First-principles data

amorphous InGaZnO<sub>4</sub> (a-InGaZnO<sub>4</sub>), O atom (bonded to 1 In, 1 Ga and 1 Zn; 2.93 Å from the defect) at interstitial H (charge +1; as a hydroxyl; nearest metals In at 2.5 Å, Ga at 2.6 Å, Ga at 2.7 Å, Zn at 2.7 Å and In at 3.0 Å) by r2SCAN (remark: not checked against measurements; a learned potential made the glass; without the cell's charged background, about 0.2 eV higher per unit of positive charge; with the core hole its sign may differ) → initial-state ΔBE(O 1s) vs. the O mean in the defect-free film -0.39 eV, initial-state contribution to the O 1s binding energy shift, referenced to the same atom with no defect present 0.40 eV